Mo₃Al (Pm-3n), Sc_Mo; optB86b-vdW on r²SCAN geometries (remark: not checked against measurements); solution energy of Sc relative to bulk Sc and bulk Mo 0.41 eV
extra Au atom in organosilicate glass (SiCOH) with CH₂ as a quarter of its bridges, charge +2, Fermi level at mid-gap, mean over cells' lowest sites; PBEsol on r²SCAN geometries (remark: not checked against measurements; the glass is a bond-switching model; charge or spin leaves the guest in some cells); solution energy with respect to elemental bulk Au 6.70 eV; dissolution energy with respect to a free Au atom 2.97 eV
extra Pb atom in organosilicate glass (SiCOH) with CH₂ as a quarter of its bridges, charge +1, Fermi level at mid-gap, mean over cells' lowest sites; PBEsol on r²SCAN geometries (remark: not checked against measurements; the glass is a bond-switching model); solution energy with respect to elemental bulk Pb 2.55 eV; dissolution energy with respect to a free Pb atom -0.79 eV
interstitial Au in amorphous HfSiO₄, charge +2, Fermi level at mid-gap, mean over cells' lowest sites; PBEsol on r²SCAN geometries (remark: not checked against measurements; a learned potential made the glass); solution energy with respect to elemental bulk Au 3.79 eV; dissolution energy with respect to a free Au atom 0.06 eV
Ta2C (P-3m1), Rh on Ta's site; optB86b-vdW on r²SCAN geometries (remark: not checked against measurements); solution energy of Rh relative to bulk Rh and bulk Ta 1.80 eV
TaN (tantalum nitride) (P-62m), Mgᵢ; RPBE on r²SCAN geometries (remark: not checked against measurements; may not be converged with the cell's size); Mg defect formation energy (reference: elemental bulk Mg) 9.62 eV
interstitial B in amorphous Ta₄N, relaxed from the largest voids, mean over sites; PBEsol on r²SCAN geometries (remark: not checked against measurements; a learned potential made the glass); solution energy with respect to elemental bulk B -1.29 eV
Ni₂Si (dinickel silicide) (Pnma), Na_Ni, the lowest of the inequivalent sites, rich limits set by the pure elements or spontaneous vacancies, ignoring other compounds; RPBE on r²SCAN geometries (remark: not checked against measurements); solution energy of Na under Ni-rich conditions, relative to bulk Na 2.62 eV; solution energy of Na under Si-rich conditions, relative to bulk Na 1.85 eV
Ti₂N (dititanium nitride) (P4₂/mnm), Y_Ti, rich limits set by the pure elements or spontaneous vacancies, ignoring other compounds; DFT-r2SCAN (remark: not checked against measurements); solution energy of Y under Ti-rich conditions, relative to bulk Y 2.02 eV; solution energy of Y under N-rich conditions, relative to bulk Y -0.19 eV
interstitial Ir in amorphous AlN, charge -1, Fermi level at mid-gap, mean over cells' lowest sites; DD-PBE0 on r²SCAN geometries (remark: not checked against measurements; a learned potential made the glass); dissolution energy with respect to a free Ir atom -4.14 eV
ScAl (Pm-3m), K on Sc's site; RPBE on r²SCAN geometries (remark: not checked against measurements; may not be converged with the cell's size); solution energy of K relative to bulk K and bulk Sc 3.06 eV
interstitial Ni in amorphous LaAlO₃, charge -1, Fermi level at mid-gap, mean over cells' lowest sites; HSE06 on r²SCAN geometries (remark: not checked against measurements; a learned potential made the glass; charge or spin leaves the guest in some cells); dissolution energy with respect to a free Ni atom 0.07 eV